Simulation summary

We ran r2SCAN0 on a neutral O interstitial defect in Hf2Pt2S3Se5 (P3m1) (48 atoms per supercell) and found that its calculated widest gap in the density of states around EF is 1.626 eV and its calculated E_LUMO − E_HOMO is 1.626 eV.
We ran MS0 on a neutral Cu interstitial defect in RbKTeF6 (P3) (27 atoms per supercell) and found that its calculated widest gap in the density of states around EF is 1.545 eV and its calculated E_LUMO − E_HOMO is 1.539 eV.
When a neutral Cl monovacancy in CuIn2Se3Cl (P1) (35 atoms per supercell) is calculated with DFT-r2SCAN, the calculated widest gap in the density of states around EF is 1.143 eV and the calculated E_LUMO − E_HOMO is 0.020 eV.
We ran DFT-HSE06 on S-site Ir in beta-GaS (P6_3/mmc) (sublattice concentration 1/16) and found that its calculated widest gap in the density of states around EF is 1.337 eV and its calculated E_LUMO − E_HOMO is 0.000 eV. As measured, undoped GaS (P63/mmc) has a band gap of 2.5 eV.